Computed values

HSE06 gives Au₂Cu₈Si (C2/m, No. 12) (remark: doubtful: it includes the strain energy of another functional's geometry) a ΔEf of 0.0 eV per atom.
PET-OMat-S (machine-learned potential) gives Zr₂TiGa₂ (P4/mbm, No. 127) a ΔEf of -0.5 eV per atom.
LDA gives ZrPd₂Cu (Pmmn, No. 59) (remark: doubtful: it includes the strain energy of another functional's geometry) a ΔEf of -0.6 eV per atom.
GGA-PBEsol gives Cd4S2TeSe (I-4) a ΔEf of -0.5 eV per atom.